DFT results

Task: estimate the r2SCAN+rVV10 result for the reaction Sb(CH3)3(g) → Sb(CH3)2* + CH3* (dissociative adsorption; Sb(CH3)2 goes to the Si rest atom and CH3 to the Si adatom) at an adatom and the nearest rest atom (bare Si and bare Si) on clean Si(111)-(2×2) adatom reconstruction (in-plane supercell area 1.54 nm²) (remark: the path was followed in a higher electronic state; the surface has already gained unpaired spins).
Answer: difference in zero-point energy between the transition state and the adsorbed state -0.06 eV and change in zero-point energy on adsorption, before reaction 0.03 eV